DFT results

Crystal & Symmetry & System & Functional & Remark & Result \\
\hline
a Si dangling bond (backed by two Si and one O) near the interface of HfO2 on Si(001) & - & 0.4 Å into the Si from interface 1, the upper (001) face of Si against HfO2, total charge 0, reaction: Si• + HF → Si-F + H & r2SCAN+rVV10 + transition-state theory with a kT/h prefactor & one path at one site in one model; the released atom ends up bonded, not free; an end point may not be fully relaxed; more than one step, with one saddle converged; the reactants have a lower arrangement; not checked against measurements & log10 of the zero-point-corrected forward rate per second (at 125 °C) 10.4; log10 of the zero-point-corrected forward rate per second (at 400 °C) 11.6 \\
wurtzite GaN & P63mc & interstitial Co, charge +2, spin 3/2, about C3v symmetry, nucleus: N with 4 Ga at 1.98 to 2.00 Å, 2.41 Å from the atom with the most spin, mean of 3 alike & DD-PBE0 on HSE06 geometries & - & isotropic ¹⁴N hyperfine coupling a 4.84 MHz; axial ¹⁴N hyperfine coupling b (A∥ = a + 2b) 1.20 MHz; quadrupole coupling eQVzz/h of ¹⁴N -0.65 MHz; net spin on the atom (in its Voronoi cell) 0.051 electrons \\
ZnGaInO$_4$ & P2/m & Hf$_\text{In}$–O$_\text{i}$ complex, Ga and Zn ordered in rows, charge +2, spin 1/2, on the In site with 6 O at a mean 2.19 Å, about Cs symmetry, nucleus: In with 6 O at 2.16 to 2.24 Å, 4.76 Å from the atom with the most spin & PBEsol on HSE06 geometries & the isotropic part lacks core polarization & isotropic ¹¹⁵In hyperfine coupling a -12.9 MHz; axial ¹¹⁵In hyperfine coupling b (A∥ = a + 2b) 0.11 MHz \\
Mn(OH)(H$_2$O)$_5$⁺ (aq) & - & octahedral, S = 5/2 & ωB97M-V/SMD//B3LYP-D4 with no outer waters & - & intrinsic atomic orbital charge on Mn 1.44 e; mean intrinsic atomic orbital charge per water ligand 0.07 e; intrinsic atomic orbital charge on the hydroxide ligand -0.80 e; intrinsic atomic orbital charge on the most positive H 0.430 e; spin population on Mn 4.79 \\
interstitial N at the coincidence interface of Al3Sc(111) with two sheets of graphene & - & one solute in every 0.87 nm², 3:16 surface cells coincident, 30° twist, graphene lattice strained by 1.8% and 1.8% & r2SCAN+rVV10 & not checked against measurements; an idealized interface, with no sites tried inside the graphene & segregation energy from an interstitial site in bulk Al3Sc (negative if bound) (most stable site) -0.61 eV \\
aqueous [RuF3(OH)(H2O)2] complex & - & spin-1 octahedral complex & ωB97M-V/SMD//B3LYP-D4 with no outer waters & - & HOMO energy -10.278 eV; LUMO energy (may be a diffuse state) -1.408 eV; continuum solvation energy -162.2 kJ/mol; dipole moment 9.96 D \\
W & Im$\bar{3}$m & bound vacancy–carbon pair, relative to the vacancy-free host, C adjacent to 5 W, CH$_4$ as C source and H$_2$ as by-product & PBEsol on rescaled r2SCAN geometries & not checked against measurements & solution energy (without zero-point energy) 4.52 eV; solution energy (with zero-point energy from r2SCAN) 3.98 eV \\
baddeleyite-type HfO$_2$ & - & point defect Ni$_\text{Hf}$, overall spin moment 2 μB when the defect charge is +2, 1 μB when it is +1 & DD-r2SCAN & the same atoms are lower as another defect & mass-weighted displacement ΔQ between the charge states (+2/+1) 3.14 amu^½ Å; largest displacement of an atom between the charge states (+2/+1) 0.13 Å \\
gas-phase reaction GaH2(NHtBu) → GaH2(NH2) + Me2C=CH2 & - & - & ωB97M-V//PBE0-D3(BJ) & not checked against measurements & activation enthalpy at 298 K (one step) 307.4 kJ/mol; Gibbs energy of activation at 298 K and 1 bar (one step) 305 kJ/mol; Gibbs energy of activation at 500 K and 1 bar (one step) 304 kJ/mol; Gibbs energy of activation at 700 K and 1 bar (one step) 302 kJ/mol \\
InAl7N8 & Cm & interstitial Co, an ordered alloy, with the pure elements as reservoirs & HSE06 & a lower state may be missing; a hybrid suits this metal reservoir poorly; not checked against measurements & formation energy with Fermi level at valence band top (charge -1) 9.54 eV \\
methylated amorphous SiO$_2$ with 2.8 Si-CH$_3$/nm² and 1.4 OH/nm² (model of SiOCH) & - & reaction O-H* + Ru(tmm)(CO)3 → O-Ru(CO)3(tmm·H)* (Ru(tmm)(CO)3 = tricarbonyl(trimethylenemethane)ruthenium) at a full inhibitor layer of butylphosphonic acid (bound by BuPO3H2 + OH* → PC4H10O3* + H2O; 0.7 per nm²), cell footprint 1.45 nm², gas pressure set to 10 Pa & transition-state theory on optB88-vdW//r2SCAN+rVV10 & not checked against measurements; one patch of a glass that a learned potential made; the product can fall back, so it assumes a further step that takes 1 s; the slab may have a lower form; with estimated vibrations & log10 of the net rate per site in s⁻¹, ignoring competing reactions (150 °C) -10.6; log10 of the net rate per site in s⁻¹, ignoring competing reactions (250 °C) -11.2; log10 of the net rate per site in s⁻¹, ignoring competing reactions (350 °C) -11.6 \\
C & Fd-3m & interstitial O, neutral, 1e20 defects/cm³, 300 K, relaxation-time approximation & PBEsol (partly with r2SCAN force constants) + T-matrix and Boltzmann transport & the same calculation in r2SCAN missed its lab check; from a small supercell, whose images affect the defect strongly & phonon frequency (below which 50% of the heat is carried) 7.9 THz; phonon mean free path (below which 50% of the heat is carried) 990 nm \\